Relaxed structures from a DFT study of the aqueous cleavage of the In-N bond of In(NH2)2(NH3)-NHIn(NH2)2(NH3) (a cluster model of InN) by acid hydrolysis with H3O⁺; 3 further explicit waters, hydrolysis

They can include metastable forms and fragments. Learned potentials proposed many of the starting structures.

The reactants' complex (24 H, 2 In, 7 N and 4 O atoms, charge +1, singlet), relaxed in B3LYP-D4 in a continuum of water:
37
pbc="F F F"
N 1.057 -2.345 0.007
In 1.699 -0.332 -0.941
N 2.312 1.595 -2.179
N 0.793 -1.235 -2.934
N -0.279 0.631 -0.573
In -1.584 0.112 1.159
N -1.445 2.364 1.87
N 0.244 -0.242 2.542
N -3.45 0.747 -0.159
O 2.463 0.523 0.889
O 3.547 -1.251 -1.542
O -1.733 -1.931 0.476
O -2.905 -0.129 2.837
H 1.552 -2.522 0.883
H 0.036 -2.335 0.213
H 2.115 2.452 -1.656
H 3.313 1.597 -2.391
H 0.689 -0.537 -3.674
H 1.392 -1.975 -3.307
H -0.132 -1.647 -2.784
H -0.108 1.64 -0.533
H -1.963 3.004 1.262
H -1.829 2.474 2.812
H 0.179 0.299 3.407
H 1.125 0.023 2.057
H -4.326 0.446 0.276
H -3.521 1.758 -0.301
H -3.415 0.319 -1.087
H 1.819 1.672 -3.072
H 3.333 0.145 1.085
H 0.32 -1.224 2.815
H -0.48 2.701 1.899
H 4.287 -0.698 -1.253
H -2.198 -2.464 1.136
H -0.844 0.506 -1.418
H 1.252 -3.137 -0.608
H -3.315 -1.004 2.79

The products' complex (24 H, 2 In, 7 N and 4 O atoms, charge +1, singlet), relaxed in B3LYP-D4 in a continuum of water:
37
pbc="F F F"
N -1.425 -2.109 -2.731
In -1.74 -0.966 -0.706
N -3.684 -0.071 -1.669
N -0.681 0.82 -1.699
N 0.289 -1.825 -0.073
In 1.995 1.226 1.398
N 4.186 0.283 1.383
N -0.07 2.289 1.37
N 1.225 -0.492 2.362
O -2.797 -2.709 -0.055
O -2.067 0.235 1.036
O 1.99 1.082 -0.714
O 2.789 3.019 2.164
H -0.449 -2.098 -3.037
H -1.981 -1.728 -3.501
H -4.471 -0.718 -1.578
H -3.589 0.146 -2.665
H 0.3 0.94 -1.368
H -1.179 1.689 -1.487
H -0.655 0.741 -2.718
H 0.233 -2.84 0.029
H 4.175 -0.65 0.964
H 4.584 0.184 2.321
H -0.828 1.587 1.241
H -0.255 2.79 2.242
H 1.928 -0.949 2.948
H 0.447 -0.258 2.983
H 0.616 -1.425 0.841
H -3.956 0.797 -1.2
H -3.213 -2.527 0.799
H -0.141 2.974 0.615
H 4.844 0.846 0.838
H -1.963 -0.313 1.827
H 2.475 1.827 -1.097
H 1.02 -1.634 -0.763
H -1.693 -3.092 -2.63
H 3.739 2.93 2.328
